HSE06 on r2SCAN geometries gives an O atom (bonded to 1 In and 2 Zn at 1.92 to 2.04 Å) in glassy InGaZnO4 (quenched, defect-free, sample ID 7) (remark: such values missed their lab check; a learned potential made the glass) a quadrupole coupling C_Q of ¹⁷O of 5.97 MHz. LAK on r2SCAN geometries gives an O atom (bonded to 2 In and 1 Ga at 1.81 to 2.14 Å) in amorphous In-Ga-Zn oxide (In:Ga:Zn = 3:1:2) (defect-free, quenched sample 1) (remark: such values missed their lab check; a learned potential made the glass) a quadrupole coupling C_Q of ¹⁷O of 4.45 MHz. HSE06 on r2SCAN geometries gives an O atom (bonded to 4 In; 3.57 Å from the defect) at an O vacancy (charge +2; the missing O was bonded to 4 In; nearest metals In at 2.1 Å, In at 2.2 Å, In at 2.9 Å, In at 3.0 Å and In at 3.9 Å) in glassy In2O3 (remark: such values missed their lab check; a learned potential made the glass) a quadrupole coupling C_Q of ¹⁷O of 3.10 MHz. HSE06 on r2SCAN geometries predicts that an O atom (bonded to 3 Ga at 1.84 to 2.03 Å) in amorphous In-Ga mixed oxide with a molar In-to-Ga ratio of 1:2 (quenched, defect-free, sample ID 1) (remark: such values missed their lab check; a learned potential made the glass) has a quadrupole coupling C_Q of ¹⁷O of 6.29 MHz. r2SCAN with semicore states gives an O atom (bonded to 3 In and 1 Zn at 2.01 to 2.27 Å) in amorphous multicomponent oxide with In, Ga and Zn cations in a mole ratio of 4:1:1 (quenched, defect-free, sample ID 3) (remark: such values missed their lab check; a learned potential made the glass) a quadrupole coupling C_Q of ¹⁷O of 2.77 MHz.